We ran ωB97M-V/SMD//B3LYP-D4 on the aqueous cleavage of the Si-N bond of Si(NH2)3-NHSi(CH3)3 (a cluster model of SiCN) by water (helped by H3PO4) (3 further explicit waters, etchant at 1 mol/L, associative path) (remark: this method missed its lab check) and found that its G_rel of the reactant complex (RC) at 25 °C, with the infinitely separated reactants set to zero is -16.8 kJ mol⁻¹, its G(TS1) − G(separated reactants) for Si–O formation at 25 °C is 1.8 kJ mol⁻¹, its ΔG(INT1, adduct) at 25 °C relative to separated reactants is -10.9 kJ mol⁻¹, its Gibbs free energy of TS2 (2 H transfers) relative to the separated reactants at 25 °C is 2.4 kJ mol⁻¹, its relative Gibbs energy of the adduct INT2 (25 °C, separated reactants as zero) is -68.0 kJ mol⁻¹ and its relative Gibbs energy of intermediate 3 (adduct, 25 °C, separated reactants = 0) is -54.3 kJ mol⁻¹. We ran ωB97M-V/C-PCM//B3LYP-D4 on Ge–O scission in GeO2 by NH2OH(aq) (attacking atom: O, cluster model: Ge(OH)3-OGe(OH)3) (with 3 extra explicit water molecules and 1 M etchant, via an associative route) (remark: this method missed its lab check) and found that its G_rel of the reactant complex (RC) at 25 °C, with the infinitely separated reactants set to zero is 17.7 kJ mol⁻¹, its G(TS1) − G(separated reactants) for Ge–O formation at 25 °C is 29.1 kJ mol⁻¹, its ΔG(INT1, adduct) at 25 °C relative to separated reactants is 5.8 kJ mol⁻¹, its relative Gibbs energy of TS2 (hydrogen transfer, 25 °C, separated reactants as zero) is 54.9 kJ mol⁻¹, its relative Gibbs energy of the adduct INT2 (25 °C, separated reactants as zero) is 37.0 kJ mol⁻¹ and its Gibbs energy ΔG of the Ge–O bond-breaking transition state TS3 at 25 °C referenced to infinitely separated reactants is 49.8 kJ mol⁻¹. When the aqueous cleavage of the Ge-Ge bond of GeHF2-GeH3 (a cluster model of germanium) by HF2⁻ (3 further explicit waters, etchant at 1 mol/L, associative path) is calculated with LC-ωPBE-D3(BJ)/SMD//B3LYP-D4 (remark: this method missed its lab check), the G_rel of the reactant complex (RC) at 25 °C, with the infinitely separated reactants set to zero is 27.3 kJ mol⁻¹, the ΔG(INT1, adduct) at 25 °C relative to separated reactants is 17.9 kJ mol⁻¹, the relative Gibbs energy of the adduct INT2 (25 °C, separated reactants as zero) is 66.1 kJ mol⁻¹, the Gibbs energy of the third transition state relative to the separated reactants (Ge-Ge breaks, 25 °C) is 154.2 kJ/mol, the Gibbs free energy of intermediate 3 (bond cleaved, new group on the central atom) relative to the separated reactants at 25 °C is 125.2 kJ mol⁻¹ and the Gibbs free energy change at 25 °C from the separated reactants to transition state 4 (in which 2 H transfers occur) is 132.2 kJ mol⁻¹. We ran PBE0-D3(BJ)/SMD//B3LYP-D4 on aqueous Si–Si hydrolysis of the silicon model cluster SiF3–Si(SiH3)3 (extra explicit H2O: 3, medium: pure water, mechanism: associative) (remark: this method missed its lab check) and found that its G_rel of the reactant complex (RC) at 25 °C, with the infinitely separated reactants set to zero is 24.7 kJ mol⁻¹, its G_rel of the Si–O bond-forming, H-transfer transition state TS1 (25 °C, zero at separated reactants) is 51.8 kJ mol⁻¹, its ΔG(INT1, adduct) at 25 °C relative to separated reactants is 6.9 kJ mol⁻¹, its relative Gibbs energy of TS2 (Si-Si cleavage, 25 °C, separated reactants = 0) is 68.8 kJ mol⁻¹, its ΔG(IM2) relative to isolated reactants (bond cleaved, new group on central atom, T = 25 °C) is 45.5 kJ mol⁻¹ and its G(TS3, 3 H transfers) − ΣG(isolated reactants) at 25 °C is 49.4 kJ mol⁻¹. When HF-induced Si–O scission of Si(NH2)(OH)2-OSiH3 (SiON cluster model) in water (with 3 extra explicit water molecules and 1 M etchant, via an associative route) is calculated with ωB97M-V/C-PCM//B3LYP-D4 (remark: this method missed its lab check), the G_rel of the reactant complex (RC) at 25 °C, with the infinitely separated reactants set to zero is 6.7 kJ mol⁻¹, the G(TS1) − G(separated reactants) for Si–F formation at 25 °C is 17.3 kJ mol⁻¹, the ΔG(INT1, adduct) at 25 °C relative to separated reactants is -40.8 kJ mol⁻¹, the ΔG‡(TS2) with respect to the separated reactants for Si–O bond formation at 25 °C is 3.2 kJ mol⁻¹, the relative Gibbs energy of the adduct INT2 (25 °C, separated reactants as zero) is -1.9 kJ mol⁻¹ and the G(TS3, 3 H transfers) − ΣG(isolated reactants) at 25 °C is 38.8 kJ mol⁻¹. We ran r2SCAN-D4/SMD//B3LYP-D4 on the cleavage of the Si-N bond in Si(NH2)2F-NH2 (a Si3N4 model cluster) by aqueous F⁻ (with 3 extra explicit water molecules and 1 M etchant, via an associative route) (remark: this method missed its lab check) and found that its G_rel of the reactant complex (RC) at 25 °C, with the infinitely separated reactants set to zero is 29.0 kJ mol⁻¹, its G(TS1) − G(separated reactants) for Si–O formation at 25 °C is 60.4 kJ mol⁻¹, its ΔG(INT1, adduct) at 25 °C relative to separated reactants is 45.4 kJ mol⁻¹, its Gibbs free energy of TS2 (2 H transfers) relative to the separated reactants at 25 °C is 53.8 kJ mol⁻¹, its relative Gibbs energy of the adduct INT2 (25 °C, separated reactants as zero) is -16.8 kJ mol⁻¹ and its relative Gibbs energy of intermediate 3 (adduct, 25 °C, separated reactants = 0) is -13.0 kJ mol⁻¹. When the aqueous oxidation of the Ge-Si bond of GeH2(SiH3)-SiH3 (a cluster model of SiGe) by HO2⁻ (6 further explicit waters, etchant at 1 mol/L, multistep oxidation) is calculated with r2SCAN-D4/SMD//B3LYP-D4 (remark: this method missed its lab check), the G_rel of the reactant complex (RC) at 25 °C, with the infinitely separated reactants set to zero is 19.3 kJ mol⁻¹, the G(TS1) − G(separated reactants) for Si–O formation at 25 °C is 34.8 kJ mol⁻¹, the Gibbs free energy of the intermediate (bond intact) relative to the separated reactants at 25 °C is 17.0 kJ mol⁻¹, the Gibbs energy of the second transition state relative to the separated reactants (Ge-O forms, Ge-Si breaks, O-O breaks and H transfer, 25 °C) is 21.9 kJ/mol and the Gibbs energy ΔG of the post-reactive complex relative to the reactants at infinite separation (25 °C) is -408.6 kJ mol⁻¹. We ran r2SCAN-D4/SMD//B3LYP-D4 on the aqueous-phase hydrolysis of the Ta-O linkage by H3O⁺ in the TaO(OH)2-OTaO(OH)2 cluster representing Ta2O5 (hydrolytic pathway, 1 M etchant, 2 added explicit waters) (remark: this method missed its lab check; includes the metal's uptake of water; the metal may hold too few waters; forms with a further bridge, which can be much lower, were left out) and found that its G_rel of the reactant complex (RC) at 25 °C, with the infinitely separated reactants set to zero is -58.5 kJ mol⁻¹, its free energy barrier to Ta–O bond breaking measured from the isolated reactants at 25 °C is 6.7 kJ mol⁻¹ and its Gibbs energy ΔG of the post-reactive complex relative to the reactants at infinite separation (25 °C) is -24.5 kJ mol⁻¹. We ran ωB97M-V/C-PCM//B3LYP-D4 on rupture of the Zr–O linkage of Zr(OH)3-OZr(OH)3 (a molecular model of ZrO2) in water on attack by HO2⁻ (whose O–O linkage stays intact) (3 additional explicit water molecules, 1 M etchant, pathway in which the metal first binds the incoming group) (remark: this method missed its lab check; includes the metal's uptake of water; the metal may hold too few waters; forms with a further bridge, which can be much lower, were left out) and found that its G_rel of the reactant complex (RC) at 25 °C, with the infinitely separated reactants set to zero is -100.4 kJ mol⁻¹, its free energy of intermediate 1 (bond not yet cleaved, new ligand other than water bound to the metal) at 25 °C with respect to the separated reactants is -132.3 kJ mol⁻¹, its relative Gibbs energy of TS2 (hydrogen transfer, 25 °C, separated reactants as zero) is -129.0 kJ mol⁻¹, its Gibbs free energy change at 25 °C from the separated reactants to the second intermediate, with the bond intact and a new non-water ligand on the metal center is -153.8 kJ mol⁻¹, its ΔG‡ of TS3 for Zr–O formation with H transfer at 25 °C, measured from the separated reactants is -123.4 kJ mol⁻¹ and its G_rel of intermediate 3 (bond intact, new non-H2O ligand on metal, zero at separated reactants, 25 °C) is -160.5 kJ mol⁻¹. When the wet-etch step in which H3PO4 in water breaks the Y-O bond of the Y2O3 cluster model YCl2(H2O)-OY(OH)2(H2O) (3 additional explicit water molecules, 1 M etchant, pathway in which the metal first binds the incoming group) is calculated with ωB97M-V/SMD//B3LYP-D4 (remark: this method missed its lab check; includes the metal's uptake of water; the metal may hold too few waters; forms with a further bridge, which can be much lower, were left out), the G_rel of the reactant complex (RC) at 25 °C, with the infinitely separated reactants set to zero is -136.4 kJ mol⁻¹, the G(TS1) − G(separated reactants) for Y–O formation at 25 °C is -130.1 kJ mol⁻¹, the free energy of intermediate 1 (bond not yet cleaved, new ligand other than water bound to the metal) at 25 °C with respect to the separated reactants is -189.6 kJ mol⁻¹, the relative Gibbs energy of TS2 (hydrogen transfer, 25 °C, separated reactants as zero) is -147.5 kJ mol⁻¹, the Gibbs free energy change at 25 °C from the separated reactants to the second intermediate, with the bond intact and a new non-water ligand on the metal center is -149.4 kJ mol⁻¹ and the Gibbs energy ΔG of the Y–O bond-breaking transition state TS3 at 25 °C referenced to infinitely separated reactants is -141.3 kJ mol⁻¹. We ran PBE0-D3(BJ)/SMD//B3LYP-D4 on Sn–O bond cleavage in Sn(OH)3-OSn(OH)2CH3 (tin-oxo photoresist cluster model) by H3PO4 in aqueous solution (3 additional explicit water molecules, 1 M etchant, pathway in which the metal first binds the incoming group) (remark: this method missed its lab check; includes the metal's uptake of water; the metal may hold too few waters; forms with a further bridge, which can be much lower, were left out) and found that its G_rel of the reactant complex (RC) at 25 °C, with the infinitely separated reactants set to zero is -33.9 kJ mol⁻¹, its G(TS1) − G(separated reactants) for Sn–O formation at 25 °C is -24.5 kJ mol⁻¹, its ΔG(INT) relative to isolated reactants (bond unbroken, new metal-bound group other than H₂O, T = 25 °C) is -78.1 kJ mol⁻¹ and its Gibbs energy ΔG of the post-reactive complex relative to the reactants at infinite separation (25 °C) is -32.5 kJ mol⁻¹. We ran LC-ωPBE-D3(BJ)/SMD//B3LYP-D4 on the aqueous-phase scission of the Si-C linkage by HF in the Si(OH)2F-CH3 cluster representing a low-κ SiCOH dielectric (with 3 extra explicit water molecules and 1 M etchant, via an associative route) (remark: this method missed its lab check) and found that its G_rel of the reactant complex (RC) at 25 °C, with the infinitely separated reactants set to zero is 20.0 kJ mol⁻¹, its G_rel of the Si–F bond-forming, H-transfer transition state TS1 (25 °C, zero at separated reactants) is 52.2 kJ mol⁻¹, its Gibbs free energy change for forming the intermediate adduct from the separated reactants at 25 °C is 45.7 kJ mol⁻¹, its G_rel of TS2 (Si–C scission + 2 H transfers, 25 °C, zero at isolated reactants) is 152.0 kJ mol⁻¹ and its Gibbs energy ΔG of the post-reactive complex relative to the reactants at infinite separation (25 °C) is -81.4 kJ mol⁻¹.